Computed values

tetragonal V$_4$IrAu [P4/mmm] by DFT (r2SCAN) -> formation energy -0.16 eV per atom
rhombohedral Mg$_2$BiS [R$\bar{3}$m] by hybrid DFT (HSE06) -> formation energy -0.83 eV per atom